Simulation summary

| Formula | Theory | Shortest Au-Au distance [Å] |
|---|---|---|
| the Σ19 (331)[1-10] symmetric tilt grain boundary in fcc Au | r2SCAN | 2.75 |